According to PBEsol with a finer k-mesh on r2SCAN+rVV10 geometries, a wurtzite Al0.67Sc0.33N(0001) film sandwiched between two Pt(111) electrodes under short-circuit boundary conditions (8 cation planes thick, ordered alloy with zigzag chains of the rarer cation, fcc Pt strained to fit the film, abrupt single-domain model, with 1/3 N added for each outermost cation at its top interface) (remark: not checked against measurements) has an energy asymmetry between the polar states, E(Pup) − E(P_down) of -0.26 J m-2. At the r2SCAN+rVV10//rev-vdW-DF2 level, the reaction RuF* → Ru* + F* on Ru(0001) precovered with 9.8 NH per nm² (1.02 nm² cell) (remark: this method puts whole depositions too far uphill; the layer rearranges into a higher form than its reference, and a lower one may exist) shows an energy change of the surface reaction, each species adsorbed on its own of 0.82 eV. According to r2SCAN+rVV10//rev-vdW-DF2, SiBr3Cl adsorbed on Si-terminated ZrSi2(021) (axes c < a < b) (remark: the same calculation in rev-vdW-DF2 missed its lab check on binding energies) has a harmonic Gibbs free energy of adsorption at 10 Pa and 200 °C of 0.82 eV, a harmonic Gibbs free energy of adsorption at 10 Pa and 300 °C of 1.08 eV and a harmonic Gibbs free energy of adsorption at 10 Pa and 400 °C of 1.33 eV. At the scalar-relativistic Hartree-Fock level, an isolated pair of neutral Ne and Lu atoms (lowest electronic state found, relative to the separate atoms) (remark: not checked against measurements) shows an interaction energy at a separation of 0.6 Å of 565.3 eV, an interaction energy at a separation of 0.7 Å of 319.3 eV, an interaction energy at a separation of 0.8 Å of 189.4 eV, an interaction energy at a separation of 0.9 Å of 118.3 eV, an interaction energy at a separation of 1 Å of 76.92 eV and an interaction energy at a separation of 1.1 Å of 51.16 eV. According to LAK with a full core hole on r2SCAN geometries, an O atom (neighbours Zn at 1.89 Å (which has 4 O), Zn at 1.94 Å (4 O), Ga at 2.01 Å (5 O), In at 2.34 Å (6 O)) in amorphous InGaZnO4 (a-InGaZnO4) (defect-free, quenched sample 2, 1 eV broadening, energy scale calibrated to ZnO's measured peak) (remark: not checked against measurements; a learned potential made the glass) has a σ_peak (O K-edge absorption, 1st of 3 peaks) of 1.14 Mb, a σ_abs at O K-edge peak 2 of 3 of 0.68 Mb and an O K-edge XAS peak height (absolute cross section, 3rd of 3 peaks) of 0.51 Mb. At the RPBE + defect scattering theory level, interstitial P in Al3Sc [Pm-3m] (remark: not checked against measurements; a host atom left its site as it relaxed) shows a residual resistivity per atomic percent in the dilute limit of 17.1 μΩ cm per at.%. According to transition-state theory on rev-vdW-DF2//r2SCAN+rVV10, bis(ethylbenzene)molybdenum adsorbed on a full inhibitor layer of bis(dimethylamino)dimethylsilane (bound by SiMe2(NMe2)2 → SiC6H17N2* + ½ H2; 2.0 per nm²) on clean molybdenum (110) surface (1.54 nm² cell, gas at 10 Pa) (remark: not checked against measurements; a structure isn't fully relaxed; with estimated vibrations) has a log10 of the equilibrium fractional coverage by the intact molecule at 250 °C, ignoring reactions of -8.3. According to LAK on r2SCAN geometries, an O atom (bonded to 1 In, 1 Ga and 2 Zn at 1.88 to 2.31 Å) in amorphous mixed oxide of indium, gallium and zinc in the atomic proportions 1:1:2 (defect-free, quenched sample 5) (remark: such values missed their lab check; a learned potential made the glass; the sign means little, as η is near 1) has a ¹⁷O quadrupole coupling constant (C_Q) of -3.19 MHz. According to DFT (PBEsol), rock-salt MgO ((001) film at +1% biaxial strain, space group I4/mmm) (remark: not checked against measurements) has a strain-induced energy change ΔE from the zero-stress state of 3.7 meV per formula unit and an avg. in-plane stress (tensile +, compressive −) of 3.1 GPa. At the r2SCAN+rVV10 level, wz-GaN:Mg,Si with 16.7% Mg and 16.7% Si as percentages of all cation sites ((0001) film at -2% biaxial strain, one quasi-random Ga32Mg8Si8N48 cell, single domain) (remark: not checked against measurements) shows an e33 piezoelectric coefficient of 0.64 C/m², an e31 piezoelectric coefficient of -0.63 C/m², an e15 piezoelectric coefficient of -0.43 C/m² and a piezoelectric stress constant e31,f of a clamped thin film of -0.80 C/m². At the ωB97X-D3(BJ) level, gaseous SiHMe⁺ (doublet, cation of: hydrido(methyl)silicon) shows a stockholder (Hirshfeld) charge on Si of 0.80 e, a Hirshfeld charge of the monatomic H ligand on the Si center of 0.02 e, a Hirshfeld (stockholder) charge of the coordinated methyl group of 0.17 e, a Si Hirshfeld spin population of 0.77, a spin population (Hirshfeld) of the terminal hydrogen attached to the central silicon of 0.10 and a Hirshfeld spin population on the methyl ligand of 0.14. At the r2SCAN meta-GGA level, a Ga atom (bonded to 5 O at 1.93 to 1.99 Å) in amorphous mixed oxide of indium, gallium and zinc in the atomic proportions 4:1:1 (defect-free, quenched sample 1) (remark: such values missed their lab check; a learned potential made the glass) shows a ⁷¹Ga QCC (C_Q) of 16.8 MHz and an asymmetry ηQ of the quadrupole coupling tensor of 0.55. According to HSE06+rVV10 on r2SCAN+rVV10 geometries, one W atom on free-standing graphene with a divacancy whose 4 rim atoms each carry one H (remark: not checked against measurements; a trap on the path costs more to leave; assumes that the spin changes freely) has an energy barrier for passing through the monolayer from the landing site of 1.00 eV. At the PBE0-D3(BJ)//ωB97X-D3(BJ) level, the reaction MnH(CO)3(g) + e⁻ → Mn(CO)3⁺(g) + H(g) + 2e⁻ (remark: not checked against measurements; a ground state's spin is unsure) shows a 0 K thermochemical threshold energy of 9.07 eV. According to r2SCAN on r2SCAN+rVV10 geometries, a surface Si atom (bonded to 4 O, and to O of the adsorbate; 0.8 Å below the adsorbate-free surface's top heavy atom) beside intact adsorbed Hf(MeCp)2Me(OMe) on dried amorphous SiO2, with strained, exposed Si and 1.4 free OH per nm² (coverage 0.69 per nm²) (remark: one small patch, and a learned potential made the glass; the surface is metastable, as it has a lower form) has a Bader charge on Si in the ground state of 3.22 e and a Bader charge of Si with the core hole (hole charge included) of 3.35 e. According to optB88-vdW//rev-vdW-DF2, the reaction of adsorbed IrCl(CO)3 with adsorbed Zn(C2H5) to form adsorbed Zn(C2H5)Cl and Ir(CO)3 on Ir(111) (remark: the same calculation in rev-vdW-DF2 missed its lab check; no saddle, and the path may rise further) has a forward barrier on the proposed reaction coordinate, measured from the reactants adsorbed apart from each other of 0.00 eV.